Calculated properties

amorphous In-Ga-Zn-O (In:Ga:Zn = 1:2:1), O atom (bonded to 1 In, 2 Ga and 1 Zn at 1.84 to 2.33 Å), quenched structure 8, no defects
functional: HSE06 on r2SCAN geometries
remark: such values missed their lab check; a learned potential made the glass
¹⁷O quadrupolar coupling constant C_Q: -3.65 MHz

amorphous In-Ga-Zn oxide (In:Ga:Zn = 1:3:6), O atom (bonded to 3 Ga; to 3 Ga and 1 Zn without the defect; 2.34 Å from the defect) at an O vacancy (charge 0; the missing O was bonded to 1 Ga and 3 Zn; nearest metals Zn at 1.5 Å, Ga at 2.2 Å, Zn at 2.4 Å, Zn at 2.6 Å and Ga at 3.1 Å)
functional: HSE06 on r2SCAN geometries
remark: such values missed their lab check; a learned potential made the glass; it may ionize in a larger cell
¹⁷O quadrupolar coupling constant C_Q: 6.15 MHz